According to a collision-limit estimate on CCSD(T)//PBE0-D3(BJ), the gas-phase reaction SeMe(iBu) → SeMe + iBu (remark: not checked against measurements) has a log10 of an upper bound on the high-pressure rate constant in s⁻¹ (200 °C) of -9.9, a log10 of an upper bound on the high-pressure rate constant in s⁻¹ (300 °C) of -4.8 and a log10 of an upper bound on the high-pressure rate constant in s⁻¹ (400 °C) of -1.2.
According to HSE06, an O atom (bonded to 3 Al at 1.77 to 1.84 Å; 4.7 Å into the amorphous Al2O3 from the interface) in a stack of non-crystalline Al2O3 layer over a non-crystalline In3GaZn2O8 underlayer (remark: one small model of the interface) has an intrinsic-atomic-orbital (IAO) charge of O (ground state) of -0.89 e.
At the CCSD(T)//ωB97X-D3(BJ) level, gaseous BBr2 (name: boron dibromide) (remark: not checked against measurements) shows a vertical ionization energy of 8.37 eV, a vertical electron affinity of 0.93 eV, an adiabatic electron affinity of 1.71 eV and an anion vertical detachment energy of 2.55 eV.
At the LC-ωPBE-D3(BJ)/SMD//B3LYP-D4 level, the aqueous cleavage of the Si-Cl bond of Si(OSiH3)2(OH)-Cl (a cluster model of SiO2 with leftover Cl) by acid hydrolysis with H3O⁺ (3 additional explicit water molecules, 1 M etchant, associative mechanism) (remark: this method missed its lab check; the change with temperature is unreliable; probably too high, as the hydronium must stay beside the bond) shows a log10 of the Eyring rate per bond in s⁻¹ (80 °C, 1 mol/L of etchant) of 0.0 and a log10 of the Eyring rate per bond in s⁻¹ (160 °C, 1 mol/L of etchant) of 0.3.
According to one-shot HSE06 on r2SCAN+rVV10 orbitals and geometries, a free-standing (-111) film of 2 cation layers cut from monoclinic (P21/c) HfO2 (with 4 H2O taken up on each face per 44 Å² cell) (remark: this method missed its lab check; some molecules are loosely bound and turn easily; sensitive to the arrangement of H; the k-mesh can miss a band edge) has an ionisation energy (from the bulk band edge, mean of both faces) of 6.09 eV.
At the PBEsol with a finer k-mesh on r2SCAN+rVV10 geometries level, the Pt(111)/wz-Al0.67Sc0.33N(0001)/Pt(111) heterostructure under short-circuit conditions (8 cation planes thick, ordered alloy with zigzag chains of the rarer cation, fcc Pt strained to fit the film, abrupt single-domain model, with 2/3 N added for each outermost cation at its top interface, polarized away from the top interface) (remark: the same calculation in HSE06 missed its lab check; an electrode reconstructed) shows an electron barrier (interface that the polarization points away from) of 1.97 eV, an electron barrier (interface that the polarization points toward) of 1.79 eV, a hole barrier (interface that the polarization points away from) of 0.81 eV and a hole barrier (interface that the polarization points toward) of 0.99 eV.
At the B3LYP-D4/C-PCM level, the first intermediate in the aqueous cleavage of the Si-Ge bond of Si(GeH3)(OH)2-GeH3 (a cluster model of SiGe) by HF2⁻ with NH4⁺ (3 further explicit waters, etchant at 1 mol/L, its parts already together, associative path; at this point: adduct) shows a Si-Ge distance (bond to the leaving group) of 2.402 Å, a Si-F distance (new bond) of 1.880 Å and an angle between the new bond and the bond to the leaving group of 85 degrees.
At the rev-vdW-DF2//r2SCAN+rVV10 level, the reaction Zr(NH2)* + 3 F* → Zr vacancy + ZrF3(NH2)(g) at a top Zr atom (originally bonded to 6 F) on β-ZrF4(100) surface (cell area 1.54 nm²) (remark: not checked against measurements) shows a desorption energy of the etch product of 2.95 eV.
According to HSE06, a Sn–vacancy defect pair (SnGa–VGa) in GaN (charge -1, spin 1/2, about C1 symmetry, nucleus: Ga with 4 N at 1.95 Å, 3.48 Å from the atom with the most spin) (remark: the isotropic part lacks core polarization) has a principal ⁶⁹Ga hyperfine value (smallest in size) of -6.37 MHz, a principal ⁶⁹Ga hyperfine value (middle in size) of -7.58 MHz and a principal ⁶⁹Ga hyperfine value (largest in size) of -7.95 MHz.
According to r2SCAN+rVV10, a threefold-coordinated C atom with one dangling bond and three Si neighbours, near the interface between SiO2 and the polar (0001) and (000-1) faces of 4H-SiC (model no. 4) (0.8 Å into the 4H-SiC from interface 2, the C face, (000-1), of 4H-SiC against SiO2, total charge 0, reaction: C• + H2 → C-H + H) (remark: one path at one site in one model; the same calculation in HSE06 missed its lab check) has an energy of the initial state relative to the neutral dangling bond alone and H2 in the gas of 0.16 eV, an energy of the transition state relative to the neutral dangling bond alone and H2 in the gas of 0.76 eV, an energy of the final state relative to the neutral dangling bond alone and H2 in the gas of 0.20 eV and a reaction energy from separated reactants to separated products of 0.28 eV.
At the transition-state theory on HSE06-D3(BJ)//r2SCAN+rVV10 with a ωB97M-V cluster correction level, the etch step H2O2(g) → H2O (near the surface, with no covalent bond to it) + O (on its neighbour Si and the site's own Ge), with the surface's Si-Ge (the named bond) parted (the first reaction of H2O2 near the Ge-Si dimer bond of (*Ge)2(*SiH)GeH) on 2×1-reconstructed Si0.5Ge0.5(100) surface, one H per dimer atom (cell area 1.22 nm²) (remark: r2SCAN+rVV10 missed its lab check on barriers; another bond may react more easily; one random arrangement of the alloy) shows a log10 of the rate of crossing the barrier in s⁻¹ (from the gas at 1 Torr, per free site, 25 °C) of -16.2, a log10 of the rate of crossing the barrier in s⁻¹ (from the gas at 1 Torr, per free site, 250 °C) of -8.2, a log10 of the rate of crossing the barrier in s⁻¹ (from the gas at 1 Torr, per free site, 600 °C) of -3.7, a log10 of the rate constant of crossing the barrier in s⁻¹ (from the adsorbed state, 25 °C) of -9.8 and a log10 of the rate constant of crossing the barrier in s⁻¹ (from the adsorbed state, 250 °C) of -0.5.
At the r²SCAN level, off-center C on the Al site in Al3Zr (I4/mmm) (4e sublattice of Al, Strukturbericht D0_23) (remark: not checked against measurements) shows a formation energy relative to that of C's most stable site (extreme Al-rich limit, where a native defect costs no energy) of 2.25 eV, a formation energy relative to that of C's most stable site (extreme Zr-rich limit, where a native defect costs no energy) of 1.21 eV and a formation energy relative to that of C's most stable site (chemical potentials midway between their two extremes) of 1.68 eV.
At the a mean-field microkinetic model on rev-vdW-DF2 (worse than guessing on published processes) level, thermal ALD of Mo on Mo(110) from Mo(CH2CHCHCH2)3, then O2, then CH3OH (doses: 10 Pa for 2 s then 100 Pa for 10 s then 100 Pa for 10 s, with 5 s purges) (remark: this model missed its lab check; the precursor already loosens a ligand as it lands; the model has no sink for the precursor's carbon, so any that stays limits growth; saturation is unsure, as dense layers rebuild the surface; self-limited growth) shows a net Mo growth per cycle (300 °C) of 0.20 atoms/nm² and a net Mo growth per cycle (400 °C) of 0.21 atoms/nm².
At the PBEsol on r2SCAN geometries level, C on O's site (in the electrode's outer plane; nearest its centre are C at 0.0 Å, N at 1.4 Å and Ti at 2.1 Å) in a stack of a-HfO2 between two TiN(001) contacts (5.2 extra O/nm²) (remark: atoms' shifts narrowly missed their lab check; one small model of the interface; the stack has a lower, rebuilt form; includes a wider rearrangement of the stack; atoms move off their sites) shows an initial-state N 1s binding-energy shift caused by the defect (one atom 3.1 Å from the defect's centre) of -0.06 eV.
At the ωB97X-D3(BJ) level, gaseous GeH3(OMe)⁻ (doublet, anion of: methoxygermane) (remark: the ion is at best metastable) shows a largest H-Ge-O angle of 163 degrees.
At the r2SCAN+rVV10 with PBEsol's Born charges and ε∞ level, TiO2:La,Mo (rutile, 2 La_Ti + 1 Mo_Ti in 8 f.u.) (lowest-energy arrangement identified, unstressed, P1, a ≤ b in the ideal rutile setting, single-domain constant-strain response at 0 K) (remark: this method missed its lab check; the rutile cell is partly reconstructed; the cell is polar, so this may be a frozen ferroelectric's response; undoped rutile TiO2 comes out much too soft) shows a permittivity between fields of ±1 MV/cm (along b) of 43.9, a polarization induced by 1 MV/cm (along b, in the stiffer sense) of 3.64 μC/cm², an energy density stored at 1 MV/cm (along b, in the stiffer sense) of 1.75 J/cm³, a polarization induced by 1 MV/cm (along b, in the softer sense) of 3.96 μC/cm² and an energy density stored at 1 MV/cm (along b, in the softer sense) of 1.95 J/cm³.
At the r2SCAN on HSE06 geometries level, C at an interstitial site (C_i) in beta-Si3N4 (charge -1, spin 1/2, about Cs symmetry, nucleus: N with 3 Si at 1.73 to 1.74 Å, 3.47 Å from the atom with the most spin, mean of 2 alike) shows a quadrupole coupling eQVzz/h of ¹⁴N of -2.21 MHz and a net spin on the atom (in its Voronoi cell) of 0.007 electrons.
According to CCSD(T)//ωB97X-D3(BJ), the reaction InH2I(g) + e⁻ → InH2⁺(g) + I(g) + 2e⁻ (remark: not checked against measurements) has a thermochemical threshold energy at 0 K of 9.71 eV.
According to r²SCAN, a Zn atom (bonded to 5 O at 1.99 to 2.19 Å) in amorphous InGaZnO4 (cooled at 3 K/ps) (defect-free, quenched sample 8) (remark: such values missed their lab check; a learned potential made the glass) has a quadrupole coupling C_Q of ⁶⁷Zn of -16.5 MHz and a field-gradient asymmetry η of 0.79.
According to r²SCAN, a C–H defect pair (C_O–H_i) in bixbyite In2O3 (charge +1, C1 symmetry, local vibrational mode: the 2nd highest of 6, a bend or wag of H across its bond to C) has a share of the mode's kinetic energy (on the defect's H) of 0.87, a share of the mode's kinetic energy (on the defect's C) of 0.08, a share of the mode's kinetic energy (on an O 1.49 Å from the defect's C) of 0.05 and an angle of the motion from a ⟨110⟩ direction (for the defect's H) of 19 degrees.
At the r2SCAN+rVV10 level, surface-fluorinated rutile SnO2(110) with F in terminal (4.7 nm⁻²) and bridging (4.7 nm⁻²) sites, plus 2 F in place of each of 0.8 O atoms per nm² (cell area 1.29 nm²) (remark: a rebuilt layer, which a real surface needn't reach; sensitive to the slab's thickness) shows a highest occupied level of the slab's upper half (relative to vacuum) of -9.35 eV and a lowest unoccupied level of the slab's upper half (relative to vacuum) of -7.51 eV.
According to ωB97M-V//ωB97X-D3(BJ), gaseous ScH (name: scandium monohydride) (remark: a ground state's spin is unsure; spin-contaminated) has a ground-state spin multiplicity of 1.
At the CCSD(T)//ωB97X-D3(BJ) level, the reaction BiI3(g) + e⁻ → BiI2⁻(g) + I(g) (remark: not checked against measurements) shows a thermochemical threshold energy at 0 K of -0.77 eV.
At the HSE06 level, Ni at an interstitial site (Ni_i) in sinoite (Si2ON2) shows a distance from the Ni atom to its nearest neighbour, N (charge +2) of 2.13 Å, a distance from the Ni atom to its nearest neighbour, N (charge +1) of 2.12 Å, a distance from the Ni atom to its nearest neighbour, N (charge 0) of 1.92 Å, a distance from the Ni atom to its nearest neighbour, N (charge -1) of 1.97 Å and a distance from the Ni atom to its nearest neighbour, N (charge -2) of 1.99 Å.